First-principles data

Formula  Symmetry  Case  Method  Remark  Result
wurtzite GaN  P63mc  As on N's site next to interstitial N, net spin 1 μB at charge 0 and 0 μB at charge -1  HISS  the pair isn't bound at some charges; this method missed its lab check  (-/0) thermodynamic transition level above the valence band edge 3.21 eV; (-/0) thermodynamic transition level below the conduction band edge 0.85 eV
zinc-blende InP  -  In-site Pt (Pt_In), net spin 3 μB at charge 0 and 2 μB at charge -1  DD-r²SCAN  the spin is unsure  (-/0) thermodynamic transition level above the valence band edge 0.87 eV; (-/0) thermodynamic transition level below the conduction band edge 0.61 eV
cubic BAs  F-43m  Nb on B's site  G0W0@r²SCAN + r²SCAN relaxation energies  less sure for a partly filled d or f shell; a charge may not be stable; not converged with the cell's size; not checked against measurements  (+/2+) thermodynamic transition level above the valence band edge 0.12 eV; (2-/-) thermodynamic transition level above the valence band edge 2.05 eV
ordered Mg0.5Zn0.5Se  P-4m2, no. 115  Zn-site P (P_Zn), an ordered alloy  DD-RSH-CAM  -  (0/+) thermodynamic transition level above the valence band edge 2.17 eV; (0/+) thermodynamic transition level below the conduction band edge 1.58 eV; (-/0) thermodynamic transition level above the valence band edge 2.76 eV; (-/0) thermodynamic transition level below the conduction band edge 0.99 eV; (2-/-) thermodynamic transition level above the valence band edge 3.28 eV; (2-/-) thermodynamic transition level below the conduction band edge 0.47 eV
ordered InAs0.25P0.75  P-43m, no. 215  Ni at an interstitial site (Ni_i), an ordered alloy  DD-RSH-CAM  a lower state may be missing; less sure for a partly filled d or f shell; this method missed its lab check  (+/2+) thermodynamic transition level above the valence band edge 0.69 eV; (+/2+) thermodynamic transition level below the conduction band edge 0.48 eV
alpha-quartz GeO2  -  Ge-site Pd (Pd_Ge)  HSE  less sure for a partly filled d or f shell; the host's gap may be too narrow  (-/0) thermodynamic transition level above the valence band edge 2.93 eV; (-/0) thermodynamic transition level below the conduction band edge 2.66 eV; (2-/-) thermodynamic transition level above the valence band edge 4.65 eV; (2-/-) thermodynamic transition level below the conduction band edge 0.94 eV
ordered Ga0.25Al0.75P  P-43m, no. 215  Al-site Sn (Sn_Al), an ordered alloy  HSE06 + a hydrogenic model with r²SCAN's band mass  this method missed its lab check  (0/+) thermodynamic transition level above the valence band edge 2.16 eV; (0/+) thermodynamic transition level below the conduction band edge 0.15 eV
rhombohedral BaTiO3  -  Ba-site Mg (Mg_Ba)  DD-RSH-CAM  the carriers may be the host's own; a charge may not be stable  (0/2+) thermodynamic transition level above the valence band edge 1.60 eV; (0/2+) thermodynamic transition level below the conduction band edge 3.59 eV
4H-SiC  P63mc, no. 186  Si vacancy neighboring C-site Cl (V_Si–Cl_C), in its lowest form at each charge  HSE  the spin is unsure; its two charges lie on unlike sites or axes; not checked against measurements  (0/+) thermodynamic transition level above the valence band edge 1.53 eV; pressure coefficient of ε(+1/0) − E_V 1 meV/GPa; pressure coefficient of the depth of the (+1/0) charge transition level below the conduction band edge 1 meV/GPa
ordered Hf0.5Zr0.5O2  Pc, no. 7  Hf-site Cr (Cr_Hf), net spin 3 μB at charge -1 and 4 μB at charge -2  r²SCAN  this method missed its lab check  (2-/-) thermodynamic transition level above the valence band edge 3.75 eV; (2-/-) thermodynamic transition level below the conduction band edge 0.71 eV
extra Ag atom in porous OSG (SiCOH) with CH3:Si = 2:3  -  mean over cells' lowest sites  r²SCAN  not checked against measurements; the glass is a bond-switching model  (0/+) thermodynamic transition level above the valence band edge 3.65 eV; (-/0) thermodynamic transition level above the valence band edge 4.63 eV
ordered Ga0.75Al0.25P  P-43m, no. 215  Ga-site Nb (Nb_Ga), an ordered alloy  DD-RSH-CAM  less sure for a partly filled d or f shell; a charge may not be stable  (+/2+) thermodynamic transition level above the valence band edge 0.19 eV; (+/2+) thermodynamic transition level below the conduction band edge 2.19 eV; (-/0) thermodynamic transition level above the valence band edge 2.27 eV; (-/0) thermodynamic transition level below the conduction band edge 0.10 eV
cubic SrTiO3  Pm-3m, no. 221  W at an interstitial site (W_i)  DD-RSH-CAM  a lower state may be missing; spin-orbit coupling matters here, and is left out; less sure for a partly filled d or f shell; this method missed its lab check  (+/4+) thermodynamic transition level above the valence band edge 3.48 eV; (+/4+) thermodynamic transition level below the conduction band edge 0.79 eV
cubic Sc2O3  -  Ti at an interstitial site (Ti_i)  HSE  a lower state may be missing; less sure for a partly filled d or f shell; the host's gap may be too narrow; this method missed its lab check  (3+/4+) thermodynamic transition level above the valence band edge 2.48 eV; (3+/4+) thermodynamic transition level below the conduction band edge 3.24 eV; (2+/3+) thermodynamic transition level above the valence band edge 3.13 eV; (2+/3+) thermodynamic transition level below the conduction band edge 2.58 eV; (+/2+) thermodynamic transition level above the valence band edge 4.31 eV; (+/2+) thermodynamic transition level below the conduction band edge 1.40 eV
CH on Se's site in free-standing monolayer 1T-SnSe2  -  -  rev-vdW-DF2  such values missed their lab check  (+/2+) thermodynamic transition level above the valence band edge -0.59 eV; (+/2+) thermodynamic transition level below the conduction band edge 1.30 eV; defect level ε(+2/+1) with respect to the vacuum level -6.77 eV; (-/+) thermodynamic transition level above the valence band edge 0.43 eV; (-/+) thermodynamic transition level below the conduction band edge 0.29 eV; defect level ε(+1/-1) with respect to the vacuum level -5.75 eV
Ni_i in a-C:H with 36 at.% H  -  mean over cells' lowest sites  r²SCAN+rVV10 on r²SCAN geometries  not checked against measurements; the glass is a bond-switching model  (0/+) thermodynamic transition level above the valence band edge 0.11 eV; (-/0) thermodynamic transition level above the valence band edge 2.37 eV
Ge-I  -  P at a substitutional site neighboring P at a substitutional site (P_Ge–P_Ge), net spin 1 μB at charge +1 and 0 μB at charge 0  r²SCAN  the pair isn't bound at some charges; this method missed its lab check  (0/+) thermodynamic transition level above the valence band edge 0.21 eV; (0/+) thermodynamic transition level below the conduction band edge 0.24 eV
WO3  P21/c, no. 14  Fe at an interstitial site (Fe_i)  DD-RSH-CAM  a lower state may be missing; a less sure level; less sure for a partly filled d or f shell; a charge may not be stable; this method missed its lab check  (2+/3+) thermodynamic transition level above the valence band edge 3.13 eV; (2+/3+) thermodynamic transition level below the conduction band edge 0.73 eV; (+/2+) thermodynamic transition level above the valence band edge 3.42 eV; (+/2+) thermodynamic transition level below the conduction band edge 0.44 eV
an extra Co atom in amorphous AlN  -  mean over cells' lowest sites  DD-PBE0 on r²SCAN geometries  not checked against measurements; a learned potential made the glass  (+/2+) thermodynamic transition level above the valence band edge 1.32 eV; (0/+) thermodynamic transition level above the valence band edge 2.70 eV; (-/0) thermodynamic transition level above the valence band edge 3.09 eV
ferroelectric LiNbO3  R3c  Ag on Li's site  HSE  a less sure level; less sure for a partly filled d or f shell; a charge may not be stable; the host's gap is unsure  (3+/4+) thermodynamic transition level above the valence band edge 0.99 eV; (3+/4+) thermodynamic transition level below the conduction band edge 4.14 eV; (2+/3+) thermodynamic transition level above the valence band edge 1.08 eV; (2+/3+) thermodynamic transition level below the conduction band edge 4.05 eV; (+/2+) thermodynamic transition level above the valence band edge 1.57 eV; (+/2+) thermodynamic transition level below the conduction band edge 3.56 eV
Si2CN4  Aea2, no. 41  Pd at an interstitial site (Pd_i)  r²SCAN with HSE06 band edges  a lower state may be missing; less sure for a partly filled d or f shell; an unsure finite-size correction; the host's gap may be too narrow  (+/2+) thermodynamic transition level above the valence band edge 1.01 eV; (+/2+) thermodynamic transition level below the conduction band edge 4.76 eV
rutile SnO2  -  Sn-site Cr (Cr_Sn), net spin 1 μB at charge +1 and 2 μB at charge 0  DD-r²SCAN  the spin is unsure  (0/+) thermodynamic transition level above the valence band edge 0.58 eV; (0/+) thermodynamic transition level below the conduction band edge 3.40 eV
α-Al2O3  R-3c, no. 167  O vacancy neighboring an O vacancy (V_O–V_O), net spin 1 μB at charge -1 and 0 μB at charge -2  DD-r²SCAN  -  (2-/-) thermodynamic transition level above the valence band edge 8.76 eV; (2-/-) thermodynamic transition level below the conduction band edge 1.39 eV
an adatom of Cl on the Se face on free-standing monolayer MoSSe (Janus 2H)  -  -  rev-vdW-DF2  such values missed their lab check  (0/+) thermodynamic transition level above the valence band edge -0.21 eV; (0/+) thermodynamic transition level below the conduction band edge 1.82 eV; defect level ε(+1/0) with respect to the vacuum level -6.07 eV; (-/0) thermodynamic transition level above the valence band edge 0.57 eV; (-/0) thermodynamic transition level below the conduction band edge 1.05 eV; defect level ε(0/-1) with respect to the vacuum level -5.29 eV
zinc-blende GaAs  F-43m  S on As's site next to a vacancy of Ga, net spin 2 μB at charge 0 and 1 μB at charge -1  DD-r²SCAN  the spin is unsure  (-/0) thermodynamic transition level above the valence band edge 0.22 eV; (-/0) thermodynamic transition level below the conduction band edge 1.13 eV
monoclinic HfO2  -  Cu at an interstitial site neighboring Hf-site Sc (Cu_i–Sc_Hf), in its lowest form at each charge  DD-r²SCAN  not checked against measurements  (0/+) thermodynamic transition level above the valence band edge 3.44 eV; pressure coefficient of ε(+1/0) − E_V -1 meV/GPa; pressure coefficient of the depth of the (+1/0) charge transition level below the conduction band edge 9 meV/GPa
zincite (ZnO)  -  Zn-site As (As_Zn), net spin 1 μB at charge +2 and 0 μB at charge +1  DD-r²SCAN  one charge is never the lowest (negative U)  (+/2+) thermodynamic transition level above the valence band edge 1.59 eV; (+/2+) thermodynamic transition level below the conduction band edge 1.76 eV
wurtzite BeO  P63mc, no. 186  Ar at an interstitial site (Ar_i)  DD-RSH-CAM  the carriers may be the host's own; a lower state may be missing; the host's gap may be too wide; this method missed its lab check  (2-/0) thermodynamic transition level above the valence band edge 9.36 eV; (2-/0) thermodynamic transition level below the conduction band edge 2.30 eV; (4-/2-) thermodynamic transition level above the valence band edge 10.50 eV; (4-/2-) thermodynamic transition level below the conduction band edge 1.16 eV
Si2N2O  Cmc21, no. 36  Si-site B neighboring Si-site Al (B_Si–Al_Si), in its lowest form at each charge  HSE  its two charges lie on unlike sites or axes; not checked against measurements  (0/+) thermodynamic transition level above the valence band edge 0.06 eV; pressure coefficient of ε(+1/0) − E_V 17 meV/GPa; pressure coefficient of the depth of the (+1/0) charge transition level below the conduction band edge 41 meV/GPa
sphalerite ZnSe  -  H at an interstitial site (H_i), net spin 0 μB at charge +1 and 1 μB at charge 0  HSE  one charge is never the lowest (negative U)  (0/+) thermodynamic transition level above the valence band edge 2.23 eV; (0/+) thermodynamic transition level below the conduction band edge 0.19 eV
ordered Mg0.5Zn0.5O  Pmc21, no. 26  Mg-site Pb (Pb_Mg), an ordered alloy  r²SCAN with HSE06 band edges  spin-orbit coupling matters here, and is left out; an unsure finite-size correction; the host's gap may be too narrow  (+/2+) thermodynamic transition level above the valence band edge 1.39 eV; (+/2+) thermodynamic transition level below the conduction band edge 2.48 eV
diamond cubic Si  Fd-3m, no. 227  Pt at a substitutional site neighboring As at a substitutional site (Pt_Si–As_Si), net spin 0 μB at charge +1 and 1 μB at charge 0  r²SCAN  this method missed its lab check  (0/+) thermodynamic transition level above the valence band edge 0.41 eV; (0/+) thermodynamic transition level below the conduction band edge 0.37 eV